Calculated properties

formula  system  functional  KE_⊥ of the departing fragment at 149.59 fs [eV]  KE_⊥ of the departing fragment at 193.55 fs [eV]
Si0.5Ge0.5(100), with OH on each dimer's Si and H on its Ge, on alternate sides of the row  recoil ejection of GeH from the surface, kick along the outward normal to the group GeH as a whole, which has 3 Ge-Si bonds to the surface and whose Ge lies 2.14 Å below the highest atom, 1.22 nm² cell at 0 K, one trajectory after a recoil of 8.597 eV, the departing fragment being the kicked atoms with any ligands that hung on them, less any that have broken away  r²SCAN molecular dynamics  0.60  0.37